{"formula": "La₆Sn₂NO", "sg": "Fm3̄m, No. 225", "case": "substitutional As impurity at the N site, 1 out of 4", "xc": "DFT-PBEsol", "density of states within about 0.4 eV of the Fermi energy [states/eV per atom]": 0.792}
{"formula": "delafossite YbAgO₂", "case": "neutral Yb vacancy, 28-atom supercell", "xc": "DFT-r2SCAN", "remark": "doubtful", "density of states within about 0.4 eV of the Fermi energy [states/eV per atom]": 1.906}
{"formula": "Ti₄Rh₃", "sg": "R3̄, No. 148", "case": "neutral Rh antisite on the Ti site (next to 7 Rh and 1 Ti), 28-atom supercell", "xc": "optB88-vdW", "density of states within about 0.4 eV of the Fermi energy [states/eV per atom]": 1.001}
{"formula": "Cu₈P", "sg": "I4/mmm, No. 139", "xc": "DFT-HSE06", "density of states within about 0.2 eV of the Fermi energy [states/eV per atom]": 0.226}
{"formula": "VGa2Al8", "sg": "P-1", "case": "Zn substituting for Ga, 1 in 6", "xc": "DFT-HSE06", "density of states within about 0.4 eV of the Fermi energy [states/eV per atom]": 0.322}
{"formula": "CaPt₃Al₂", "sg": "P6/mmm, No. 191", "xc": "SevenNet-0 (machine-learned potential)", "elastic stiffness c44 [GPa]": 38.09, "Poisson's ratio (Voigt–Reuss–Hill average)": 0.365, "polycrystalline P-wave velocity [km s⁻¹]": 4.285, "polycrystalline transverse sound velocity [km s⁻¹]": 1.973, "Debye temperature derived from elastic moduli [K]": 252.2}
{"formula": "Sn₃SSe₅", "sg": "P31m, No. 157", "xc": "r²SCAN+rVV10", "conduction-band effective mass [m0]": 0.34}
{"formula": "ZrZn₃", "sg": "P6₃/mmc, No. 194", "case": "(0001)-oriented surface, 6.5 Å thick layer", "xc": "PET-OMat-S (machine-learned potential)", "surface energy γ [J m⁻²]": 1.4}
{"formula": "ZrSnS₄", "sg": "Pmc2₁, No. 26", "xc": "LAK", "hole effective mass (harmonic mean over directions) [m0]": 0.925}
{"formula": "CdSe", "sg": "Fm-3m", "case": "Zn substituting for Cd, 1 in 16", "xc": "DFT-HSE06", "density of states within about 0.4 eV of the Fermi energy [states/eV per atom]": 0.089}
{"formula": "InGa₇P₂As₆", "sg": "Cm, No. 8", "case": "substitutional Bi impurity at the As site (site 3 of 6), 1 out of 12", "xc": "DFT-HSE06", "length of lattice vector a [Å]": 4.031, "unit-cell parameter b [Å]": 6.988, "c [Å]": 13.90, "doped-site bond distance d_avg, averaged over the 4 nearest neighbours [Å]": 2.644, "per-atom volume change ΔV/V0 [%]": 2.135}
{"formula": "Hf2Ti3CN4", "sg": "I4mm", "case": "(110) surface, 8.7 Å film", "xc": "r²SCAN+SOC", "density of states within about 0.2 eV of the Fermi energy [states/eV per atom]": 0.338}
{"formula": "InGaAl₂P₄", "sg": "Amm2, No. 38", "xc": "DFT-HSE06", "calculated maximum bandgap in the neighbourhood of the Fermi energy [eV]": 2.153, "calculated ε(lowest unoccupied) − ε(highest occupied) [eV]": 2.153}
{"formula": "Al6NP4As", "sg": "Pm", "case": "neutral P vacancy (site 1 of 4), 24-atom cell", "xc": "DFT-r2SCAN", "average nearest-neighbor outward relaxation at the defect site [Å]": -0.110, "greatest distance moved by any host atom [Å]": 0.526}
{"formula": "Ga5Al3AsSb7", "sg": "Pmm2", "case": "neutral Ga vacancy (site 2 of 3), 32-atom cell, from the pure elements", "xc": "r²SCAN+D4", "remark": "doubtful", "defect formation energy [eV]": 2.3}
{"formula": "VMoS2Te2", "sg": "Cm", "xc": "vdW-DF-cx", "net magnetization [μB per atom]": 0.1}
{"formula": "half-Heusler VRuSb", "sg": "F-43m", "case": "(110) surface, 12.7 Å film", "xc": "r²SCAN+rVV10", "ionization potential (IP) [eV]": 4.5}
{"formula": "InAl₈", "sg": "I4/mmm, No. 139", "case": "(0 0 1)-oriented surface, 8.0 Å thick layer", "xc": "DFT-r2SCAN", "mean nearest-neighbour distance [Å]": 2.828, "separation of the film's two opposite outermost atomic planes [Å]": 6.779, "minimum distance between any two atoms [Å]": 2.806}
{"formula": "low cristobalite (silicon dioxide)", "case": "(0 0 1)-oriented surface, 7.0 Å thick layer", "xc": "DFT-HSE06", "CBM depth below vacuum [eV]": 3.9, "measured": "SiO2 (amorphous): electron affinity = 0.9 eV (298 K)"}
{"formula": "CaTi2Ga4", "sg": "I4/mmm", "case": "neutral Ti vacancy, 28-atom cell, from the pure elements", "xc": "DFT-HSE06", "remark": "doubtful: it includes the strain energy of another functional's geometry", "defect formation energy [eV]": 1.8}
{"formula": "Pd₂Ag₇", "sg": "P6̄2m, No. 189", "case": "neutral Pd antisite on the Ag site (13-fold site), 27-atom cell, Ag-rich growth conditions", "xc": "AM05", "remark": "doubtful: it includes the strain energy of another functional's geometry", "defect formation energy [eV]": 0.0}
{"formula": "AgIn₃As₂Te₂", "sg": "P4̄m2, No. 115", "case": "substitutional Ga impurity at the In site (next to 2 As and 2 Te), 1 out of 12", "xc": "DFT-PBEsol", "substitution energy E_sub [eV]": 0.0}
{"formula": "LaTl₅Te₄", "sg": "C2/m, No. 12", "xc": "DFT-HSE06", "minimum distance between any two atoms [Å]": 3.124}
{"formula": "Cu₂HgGeSe₂Te₂", "sg": "Fmm2, No. 42", "case": "(1 1 0)-oriented surface, 8.9 Å thick layer", "xc": "SevenNet-l3i5 (machine-learned potential)", "surface energy γ [J m⁻²]": 0.3}